Simulation summary

Task: estimate the r²SCAN+rVV10 result for the (001) tetragonal AlSb2Te surface (P4/mmm).
Answer: work function 4.54 eV

Q: What does r2SCAN give for the (11-20) surface of DyZn5 (P6/mmm)?
A: The work function is 4.26 eV.

Q: What does r²SCAN+rVV10 give for the (210) orthorhombic Hf2Sb3Te surface (Pnnm)?
A: The work function is 4.30 eV.

Q: What does r2SCAN give for the (201) tetragonal CaMg4Au2 surface (P4_2/mnm)?
A: The work function is 3.55 eV.

Task: estimate the r²SCAN+rVV10 result for the (110) tetragonal SrCu2Sb2 surface (P4/nmm).
Answer: work function 3.93 eV

Q: What does r2SCAN give for the (101) D022 titanium trialuminide surface?
A: The work function is 4.38 eV.

Q: What does r2SCAN give for the (101) surface of YMg4Pd (Pmma)?
A: The work function is 3.28 eV.

Task: estimate the r2SCAN result for the (001) orthorhombic CaNi2Al surface (Pmma) (spin-restricted).
Answer: work function 3.35 eV